compound & symmetry & functional & cell volume per atom [A^3/atom] \\
\hline
HfH2TeO6 & Cm & r²SCAN+D4 & 11 \\